orthorhombic PtNiGeSi [No. 31] (under uniaxial strain of -3% in the [010] direction) was studied in DFT-PBEsol, where its computed band gap equals 0.0 eV.
Within DFT (LDA), orthorhombic HCoSe₂ [No. 63] (at 5 GPa) is found to have a computed band gap of 0.0 eV.
Within DFT-PBE, monoclinic CoPt₇Si₈ [No. 6] is found to have a computed band gap of 0.0 eV.
Within DFT-r2SCAN, monoclinic Pt₃NiGe₂Si₂ [No. 6] (+4.5% shear, axes [010] and [100]) is found to have a computed band gap of 0.0 eV.